Calculated properties

- MoCoGe, film with its surfaces parallel to the (001) planes, around 14 Å in thickness, indices relative to the ordered structure's axes, outermost Mo exchanged for Ta: DFT-PBEsol E_vac − EF 4.4 eV
- FeCu2Al4(0001) (space group R-3m, No. 166), film thickness 19.7 Å: DFT-PBEsol E_vac − EF 4.3 eV
- Se(111) (space group Pm-3m, No. 221), film thickness 12.9 Å: r2SCAN+D3(BJ)-ATM E_vac − EF 5.2 eV; vs measured: Se (grey, P3121): work function = 5.9 eV
- Ti2Co2In (space group P4/mbm), (101) surface, 10.7 Å film: r2SCAN+rVV10 E_vac − EF 3.8 eV